HSE06 predicts that AgBiO₂ (space group R3̄m) has a cell volume per atom of 18.4 Å³/atom.
PBEsol predicts that Sr₃Se₂Te (space group P3̄m1) has a formation enthalpy of -1.95 eV/atom.